θ-Ga<sub>2</sub>Cu (P4/mmm, No. 123), (100) single crystal, transport along [010], fully diffuse surface scattering (p = 0)
functional: r2SCAN + a Boltzmann size-effect model
remark: not checked against measurements; its bulk resistivity comes from a calculation that missed its lab check
ρ<sub>film</sub> (5 nm, 295 K): 13.1 μΩ·cm
ρ<sub>film</sub> (10 nm, 295 K): 9.79 μΩ·cm
ρ<sub>film</sub> (20 nm, 295 K): 8.04 μΩ·cm

a Se vacancy with added H near the interface of amorphous HfO2 on monolayer WSe2, 1.6 Å into the monolayer WSe2 from interface 1
functional: HSE06+D3(BJ)
remark: one site in one model; one charge is only metastable; this method missed its lab check
trap level E<sub>t</sub>(-2/-3) measured from E<sub>V</sub> of the WSe<sub>2</sub> monolayer: 2.29 eV

InGaZnO<sub>4</sub> (indium gallium zinc oxide) (P2/m, No. 10), platinum substitutional on gallium (Pt<sub>Ga</sub>), ordered cation arrangement, net magnetization 0 μB (q = +1), 1 μB (q = 0)
functional: r2SCAN + one-dimensional multiphonon theory with HSE06 coupling
remark: a lower electronic state was found; such values missed their lab check badly, and real capture can be far faster
hole capture cross-section σ<sub>p</sub> at 300 K via direct multiphonon emission, defect charge q = 0 before capture: 2e-16 cm²

SiO2 on Si(111), interstitial H (charge +1; 0.7 Å into the Si from the interface; nearest its centre are H at 0.0 Å, Si at 1.6 Å and Si at 1.6 Å) in a stack
functional: PBEsol on HSE06 geometries
remark: atoms' shifts narrowly missed their lab check; one small model of the interface
mean initial-state Si 2p core-electron binding energy shift (ΔCEBE) induced by the defect on 2 atoms lying 4.0 Å from its centre: 0.41 eV

metal-ferroelectric-metal stack of (001)-oriented Pca2_1 Hf<sub>0.5</sub>Zr<sub>0.5</sub>O<sub>2</sub> and Rh(001) electrodes at zero bias, 8-cation-layer film, cation-ordered, fcc Rh electrodes strained to the film's lattice, monodomain, sharp interfaces, polarization referenced to the cubic fluorite phase
functional: r2SCAN+rVV10
remark: not checked against measurements
second in-plane principal strain ε<sub>2</sub> of the electrode lattice-matched to the film (tension positive): -6.2 %
algebraically larger principal strain of the electrode made commensurate with the film (compression negative): -2.3 %

gas-phase dissociation GeMe(OMe)⁻ → GeMe⁻ + OCH3
functional: ωB97M-V//ωB97X-D3(BJ)
remark: not checked against measurements
0 K dissociation energy: 3.43 eV

beta-Si<sub>3</sub>N<sub>4</sub>, cerium substitutional on silicon (Ce<sub>Si</sub>)
functional: r²SCAN
remark: the spin is unsure
Ce local moment for q = -2 (PAW sphere): 1.17 μB

rutile TiO<sub>2</sub> supercell (8 formula units) containing 2 interstitial Li plus 2 Ga substituting for Ti, minimum-energy configuration among those examined, symmetry C2, at zero applied stress
functional: DD-PBE0 on r2SCAN+rVV10 geometries
remark: not checked against measurements; functionals give different forms of the rutile cell
calculated band-gap energy: 4.31 eV

Nb_Ta substitutional defect in amorphous Ru<sub>50</sub>Ta<sub>50</sub>, avg. over sites
functional: r²SCAN
remark: a learned potential made the glass
electrons lost by Nb according to Bader charge analysis: 0.95 e
Bader atomic volume of Nb: 14.2 Å3
Nb magnetic moment: 0.0 μB
minimum interatomic distance to Nb: 2.60 Å

a shorted capacitor of polar (Pca21) Hf0.5Zr0.5O2 (001) between Zr(0001) electrodes, 8 cation planes thick, ordered alloy, hcp Zr strained to fit the film, abrupt single-domain model, polarization counted from cubic fluorite
functional: LDA on r2SCAN+rVV10 geometries
remark: the same calculation in HSE06 missed its lab check; the electrode is strained by up to 6.6%; an electrode reconstructed
electron SBH at the interface on the tail side of the polarization vector: 0.65 eV
electron SBH at the interface on the head side of the polarization vector: 1.10 eV
p-type SBH (polarization away from the interface): 3.33 eV
hole Schottky barrier height with polarization pointing toward the interface: 2.89 eV

isolated Ru adatom on Co(0001) whose top layer contains Mo at a fraction of 1/4
functional: RPBE
remark: functionals disagree on its spin; the added element's arrangement is assumed
adatom–Co bond length (shortest) at the lowest-barrier diffusion transition state: 2.31 Å
elevation above the unadsorbed surface's outermost atom at the activated state of the easiest hop: 1.75 Å
net atomic charge from Bader analysis at the saddle of the easiest hop: -0.19 e
Hirshfeld spin moment (absolute value) of the diffusing adatom at the top of the lowest hopping barrier: 1.61 μB

a-In–Ga–Zn–O with cation ratio In:Ga:Zn = 4:1:1, O atom (bonded to 2 In and 1 Ga; 3.10 Å from the defect) at interstitial H (charge +1; as a hydroxyl; nearest metals In at 2.6 Å, Zn at 2.6 Å, In at 2.7 Å, In at 2.8 Å and Ga at 3.2 Å)
functional: r²SCAN
remark: not checked against measurements; a learned potential made the glass; without the cell's charged background, about 0.2 eV higher per unit of positive charge; with the core hole its sign may differ
O 1s BE shift (initial state only) vs. mean O BE of the defect-free film: -0.11 eV
initial-state O 1s core-level shift (CLS) from the same atom's binding energy in the pristine structure: 0.04 eV